DFT results

crystal & case & functional & remark & per-atom dissociation energy of the supported cluster into isolated adatoms [eV] \\
\hline
a 5-atom Co cluster on bare Si(100), with buckled dimers (p(2×2)) & lowest form found, unreacted with the surface & rev-vdW-DF2 & the same calculation in r2SCAN+rVV10 missed its lab check; an atom lies within the surface; the intact adatom is only metastable; rests on an intact structure that is metastable against reacting with the surface & 0.38 \\